{"compound": "low-density non-crystalline InGaZnO4 (mass density 5.53 g/cm³)", "system": "Zn atom (bonded to 4 O; 2.16 Å from the defect) at an O vacancy (charge 0; the missing O was bonded to 1 In, 1 Ga and 1 Zn; nearest metals Zn at 2.2 Å, In at 2.2 Å, Ga at 2.6 Å, Zn at 3.2 Å and Zn at 3.3 Å)", "method": "DFT (r2SCAN)", "remark": "not checked against measurements; a learned potential made the glass; it may ionize in a larger cell; with the core hole its sign may differ", "initial-state Zn 1s core-level binding energy shift relative to the Zn average in the defect-free film [eV]": 1.03, "change in the atom's initial-state Zn 1s binding energy on introducing the defect [eV]": 0.75}
{"compound": "the reaction Hf(NH)* → Hf* + NH* on Hf/N-terminated HfN(100)", "method": "rev-vdW-DF2", "remark": "the program warned about an electronic state", "breaking Hf-N bond distance at the TS [Å]": 2.99, "magnitude of the imaginary frequency at the transition state in the rigid-slab approximation [1/cm]": 99, "net charge on the adsorbate at the saddle point (Bader partitioning) [e]": -0.69, "ZPE correction to the forward barrier [eV]": 0.00}
{"compound": "trigonal Te", "space_group": "P3121", "system": "Ru in an interstitial position (Ru_i)", "method": "r2SCAN+rVV10", "Q_Bader(Ru), q = +2 [e]": -0.04, "Q_Bader(Ru), q = +1 [e]": -0.06, "Q_Bader(Ru), q = -1 [e]": -0.12}
{"compound": "AlH(CH3)2Br(a) → AlH(CH3)2(a) + Br(a) on the Al-terminated (110) face of Al3Ti", "method": "RPBE//rev-vdW-DF2", "activation energy from the adsorbed reactant [eV]": 0.16}
{"compound": "gas-phase dissociative electron attachment e⁻ + Se(NMe2)(OH) → Se(OH)⁻ + NMe2", "method": "B2GP-PLYP-D3(BJ)//ωB97X-D3(BJ)", "remark": "not checked against measurements", "thermochemical reaction threshold ΔE(0 K) [eV]": 0.55}
{"compound": "amorphous InGaZnO_x (In/Ga/Zn molar ratio 2/2/1)", "system": "Ga atom (bonded to 4 O; 4.00 Å from the defect) at interstitial H (charge -1; as H on metal; nearest metals Ga at 1.6 Å, Ga at 2.4 Å, Zn at 2.5 Å, Zn at 3.0 Å and In at 3.5 Å)", "method": "DFT (r2SCAN)", "remark": "such values missed their lab check; a learned potential made the glass; usually not the lowest form at this charge; includes a lasting rearrangement of the glass", "C_Q(⁷¹Ga) [MHz]": -13.4, "asymmetry parameter η of the electric field gradient tensor": 0.55}
{"compound": "the gas-phase dissociative electron attachment e⁻ + InF(OH)2 → In(OH)2 + F⁻", "method": "r2SCAN-D4//ωB97X-D3(BJ)", "remark": "not checked against measurements", "thermochemical reaction threshold ΔE(0 K) [eV]": 1.20}
{"compound": "substitutional hafnium impurity on a host site 0.7 Å below the stepped (211) face of iridium", "method": "r2SCAN+rVV10 on rescaled rev-vdW-DF2 geometries", "remark": "the same calculation in rev-vdW-DF2 missed its lab check on pure metals", "reaction energy ΔE for host + Hf(s) → Hf-substituted host + Ir(s) [eV]": -3.27, "solute segregation energy (zero at the corresponding site 4.6 Å deep, negative where this site is more stable) [eV]": -0.82}
{"compound": "regular Si-Si bond with added 2 H near the interface of SiO2 on Si(001) (model 2)", "system": "1.9 angstroms inside the silicon from interface 1", "method": "DFT (r2SCAN)", "remark": "one site in one model; one charge is only metastable; the defect moves or rebonds away from this site; the same calculation in HSE06 missed its lab check", "energy of the +2/0 charge transition level above the valence-band maximum of silicon [eV]": -0.96, "energy of the +1/0 charge transition level above the valence-band maximum of silicon [eV]": -1.88}
{"compound": "noncentrosymmetric orthorhombic Pca2₁ polymorph of HfO2", "system": "(001) film at +3% in-plane biaxial strain, single-domain switching, cross-plane oxygen motion through Pbcm", "method": "DFT-LDA", "remark": "not checked against measurements", "ΔEsw (switching barrier) [meV per formula unit]": 154.5, "c-axis spontaneous polarization, half the polarization change on switching [μC cm⁻²]": 70.4}
{"compound": "methylated a-SiO2 slab modeling SiOCH, bearing 2.8 Si-CH3 groups and 1.4 OH groups per nm²", "system": "reaction O-H* + HfCp(NMe2)3 → O-Hf(C5H5)(NMe2)2* + HNMe2 (HfCp(NMe2)3 = (cyclopentadienyl)tris(dimethylamido)hafnium), supercell area of 1.45 nm²", "method": "r2SCAN+rVV10", "remark": "this method missed its lab check on barriers; one patch of a glass that a learned potential made; the slab may have a lower form", "Ea from the adsorbed state [eV]": 0.13, "TS energy relative to separated reactants [eV]": -0.88}
{"compound": "fluorinated alpha-Al2O3(0001), 15.3 F/nm²", "system": "reaction Al* + 3 F* + 2 H2(g) → Al vacancy + AlH2F(g) + 2 HF(g) at a top Al atom (originally bonded to 3 O and 3 F), cell area 1.37 nm²", "method": "r2SCAN+rVV10", "remark": "this method missed its lab check on which materials etch", "overall reaction energy, normalized per atom removed [eV]": 8.32}
{"compound": "amorphous Si3N4 with 4.3 NH2 and 4.3 NH per nm²", "system": "pinacolborane adsorbed, 1.16 nm² cell, gas at 10 Pa", "method": "transition-state theory on HSE06-D3(BJ)//r2SCAN+rVV10", "remark": "not checked against measurements; one patch of a glass that a learned potential made; the slab has a lower form", "base-10 logarithm of the equilibrium fractional coverage of the intact adsorbate at 250 °C, without reactions": -5.3}
{"compound": "unsupported (-111) nanosheet comprising 8 cationic layers of m-Hf0.5Zr0.5O2 (P21/c)", "system": "layered Hf/Zr ordering, 4 adsorbed H2O per face, 44 Å² surface cell", "method": "r2SCAN on r2SCAN+rVV10 geometries", "remark": "the same calculation in r2SCAN+rVV10 missed its lab check", "E_surf (mean of both faces, relative to the crystal and free H2O at 0 K) [J/m2]": -0.43, "ΔE_ads per H2O vs. the bare slab (exothermic if negative) [eV]": -1.112}
{"compound": "Zn2SiO4 (amorphous)", "system": "reaction Si-O + HF → Si-F + H-O of one molecule with one Si-O bond, attack on Si with 4 O ligands, at one bond of length 1.6 Å selected for a low TS, leaving O attached to 1 Si and 1 Zn at 109° relative to the bond", "method": "transition-state theory on r2SCAN+rVV10", "remark": "not checked against measurements; a learned potential made the glass; other bonds change too; the search is unsure in glasses with a metal; the molecule is no longer intact at the start; rough, as the saddle's unstable mode wasn't resolved; a higher saddle may lie on the way; no tunnelling or back reaction", "base-10 logarithm of the unimolecular rate constant in s⁻¹ for reaction of the pre-reactive complex at 400 °C": 8.1, "base-10 logarithm of the unimolecular rate constant in s⁻¹ for reaction of the pre-reactive complex at 900 °C": 10.3}
{"compound": "amorphous In-Ga-Zn oxide (In:Ga:Zn = 3:1:1)", "system": "O atom (bonded to 3 In and 1 Ga at 1.94 to 2.30 Å), defect-free, quenched sample 2", "method": "LAK on r2SCAN geometries", "remark": "such values missed their lab check; a learned potential made the glass", "C_Q(¹⁷O) [MHz]": 2.09}
{"compound": "clean Ru(0001)", "system": "O atom (bonded to N, and to Ru of the surface) of intact adsorbed N2O, 0.99 nm⁻² coverage", "method": "PBEsol ΔSCF on r2SCAN+rVV10 geometries", "remark": "at best metastable, as a reacted form is lower", "O 1s core-electron binding energy (CEBE) from EF on a scale anchored to one measured line [eV]": 530.38}
{"compound": "layer of Br adatoms on the Si-terminated (112) surface of tetragonal MoSi2", "system": "A = 1.24 nm²", "method": "rev-vdW-DF2", "remark": "not checked against measurements", "mean reaction energy per adsorbate for forming the adlayer from Br2(g), at 0.8 nm⁻² [eV]": -2.01, "mean reaction energy per adsorbate for forming the adlayer from Br2(g), at 3.2 nm⁻² [eV]": -1.92, "mean reaction energy per adsorbate for forming the adlayer from Br2(g), at 4.8 nm⁻² [eV]": -1.86}
{"compound": "wurtzite GaN", "space_group": "P63mc", "system": "interstitial F, charge -1, C3v symmetry, local vibrational mode: the 4th highest of 4 found about its light atoms, in a phonon gap", "method": "DFT (r2SCAN)", "remark": "its lab check passed, but had no case like this; further local modes may be missing", "wave number within the harmonic approximation [1/cm]": 388}
{"compound": "OH⁻-mediated Si–Si scission of SiH(GeH3)2-SiH3 (a cluster representing SiGe) in aqueous medium", "system": "3 additional explicit H₂O, etchant at 1 mol L⁻¹, associative reaction path", "method": "PBE0-D3(BJ)/SMD//B3LYP-D4", "remark": "this method missed its lab check; in ωB97M-V/SMD it lies below a neighboring minimum, so is no barrier from that side", "Gibbs free energy change at 25 °C from the isolated reactants to the third transition state (transfer of hydrogen) [kJ mol⁻¹]": 48.4}
{"compound": "B out-diffusion at the Cu(111) surface", "system": "2.0 B atoms/nm², from the most stable subsurface site within 2.15 Å of the surface to the most stable surface site", "method": "RPBE on rescaled rev-vdW-DF2 geometries", "remark": "not checked against measurements", "overall energy barrier without zero-point correction [eV]": 0.91}
{"compound": "gas-phase dissociative ionization e⁻ + FeMe2 → FeMe + CH3⁺ + 2 e⁻", "method": "B2GP-PLYP-D3(BJ)//ωB97X-D3(BJ)", "remark": "not checked against measurements; spin-contaminated", "thermochemical reaction threshold ΔE(0 K) [eV]": 12.56}
{"compound": "freestanding ZrO2 membrane with (111) faces and 3 cation layers, derived from the polar oIII polymorph (Pca2_1)", "system": "polar axis [001], positive face: F⁻ added, negative face: O → F, 1 each per 46 Å²", "method": "r2SCAN+rVV10", "remark": "not checked against measurements", "longitudinal surface stress along the 7.17 Å edge of the surface cell (negative if compressive) [N/m]": 4.11, "surface stress σs perpendicular to the 7.17 Å cell vector (negative if compressive) [N/m]": 2.94, "magnitude of the surface stress fxy (x along the 7.17 Å cell edge) [N/m]": 0.18}
{"compound": "the reaction Cu(acac)2* → Cu(CH3C(O)CHC(CH2)O)(acac)* + H* on Al-terminated θ-CuAl2(001) precovered with 3.8 CH3 per nm²", "system": "1.83 nm² cell, acac: acetylacetonate", "method": "harmonic transition-state theory on optB88-vdW//rev-vdW-DF2", "remark": "the same calculation in rev-vdW-DF2 missed its lab check on clean surfaces' barriers; the surface itself rearranges; it may split as it lands; the search may have missed a lower arrangement of the layer; may be too fast, as any rise to the separated fragments isn't counted", "log10 of the forward rate constant in s⁻¹ at 200 °C": 3.8, "log10 of the forward rate constant in s⁻¹ at 300 °C": 5.3, "log10 of the forward rate constant in s⁻¹ at 400 °C": 6.3}
{"compound": "gaseous Si(OMe)3(OEt)", "system": "name: ethoxytrimethoxysilane", "method": "binary-encounter-Bethe (BEB) theory on Hartree-Fock orbitals with an ωB97M-V threshold", "remark": "not checked against measurements", "⟨σ_ion v⟩ for Maxwellian electrons at kT_e = 2 eV [m³/s]": 2.1e-16, "⟨σ_ion v⟩ for Maxwellian electrons at kT_e = 3 eV [m³/s]": 2.2e-15, "⟨σ_ion v⟩ for Maxwellian electrons at kT_e = 5 eV [m³/s]": 1.9e-14, "⟨σ_ion v⟩ for Maxwellian electrons at kT_e = 10 eV [m³/s]": 1.2e-13}
{"compound": "Y–Sc co-doped polar o-phase HfO2 (Pca2_1) with Y on 6.25% and Sc on 6.25% of cation sites, compensated by vacancies on 3.12% of O sites", "system": "fully relaxed Hf28Y2Sc2O62 supercell, one special quasi-random structure", "method": "DFT (r2SCAN)", "remark": "not checked against measurements", "⟨ε∞⟩": 4.60}
{"compound": "Si(100) 2×1 with both atoms of every dimer bearing one Cl", "system": "etch step (*Ge)SiCl3 + *Ge-Cl → *Ge-*Ge + SiCl4(g) (SiCl4 leaving, with a neighbour's Cl; once the site has reacted with 2 Cl2; Ge in place of three of the site's Si neighbours), cell area 1.18 nm²", "method": "HSE06-D3(BJ)//r2SCAN+rVV10", "remark": "not checked against measurements; includes the strain of a crowded layer; other bonds change too", "surface reaction energy before product desorption [eV]": -1.04}
{"compound": "loss of one I atom from adsorbed SiClI to the Ni/Si-terminated NiSi(111) surface, leaving SiCl* and I*", "method": "harmonic transition-state theory on r2SCAN+rVV10//rev-vdW-DF2", "remark": "the same calculation in rev-vdW-DF2 missed its lab check on barriers; the saddle has no imaginary mode on a rigid slab; the surface itself rearranges; the barrier may be too low, as DFT didn't follow the whole path", "log10 of the site-normalized backward rate constant in s⁻¹ at unit coverages, 300 °C": 5.1}
{"compound": "O3 on NH2/OH/NH-terminated amorphous Si2N2O (1.7/3.4/3.4 groups per nm²)", "system": "undissociated, 0.85 molecules/nm²", "method": "HSE06-D3//r2SCAN+rVV10", "remark": "not checked against measurements; the gap nearly closes, so it's sensitive to the cell and method; one small patch, and a learned potential made the glass; the surface is metastable, as it has a lower form; at best metastable, as a reacted form is lower in r2SCAN+rVV10", "adsorption energy (negative if bound) [eV]": -0.27}
{"compound": "the reaction MoCp2* → Mo(Cp)* + (Cp)* on Mo/N-terminated β-Mo2N(001)", "method": "harmonic transition-state theory on rev-vdW-DF2", "remark": "this method missed its lab check on barriers", "log10 of the forward rate constant in s⁻¹ at 200 °C": 9.0, "log10 of the forward rate constant in s⁻¹ at 300 °C": 9.9, "log10 of the forward rate constant in s⁻¹ at 400 °C": 10.6, "log10 of the site-normalized backward rate constant in s⁻¹ at unit coverages, 300 °C": 9.5}
{"compound": "Hf-doped anatase TiO2 (1 Hf replacing Ti per 8 f.u.)", "system": "film orientation: (001), biaxial strain: 0%, space group: P-42m, axes: ideal anatase cell with a ≤ b, single domain, fixed strain, 0 K", "method": "DFT-LDA", "remark": "the same calculation in r2SCAN+rVV10 missed its lab check", "directionally averaged static relative permittivity εr": 48.4, "total (electronic + ionic) out-of-plane dielectric constant": 24.6, "zero-frequency relative permittivity along a": 60.3, "static εr along b": 60.3, "static dielectric constant along c": 24.6}
{"compound": "amorphous In-Ga-Zn oxide (In:Ga:Zn = 2:1:1)", "system": "O atom (bonded to 2 In and 2 Ga; 3.24 Å from the defect) at interstitial H (charge -1; as a hydroxyl; nearest metals In at 2.8 Å, In at 2.8 Å, In at 2.9 Å, In at 3.0 Å and In at 3.1 Å)", "method": "DFT (r2SCAN)", "remark": "such values missed their lab check; a learned potential made the glass; it may ionize in a larger cell; metals trap two of the electrons, and in HSE06 such forms are almost never as stable as charge +1; includes a lasting rearrangement of the glass", "C_Q(¹⁷O) [MHz]": 4.16, "asymmetry parameter η of the electric field gradient tensor": 0.81}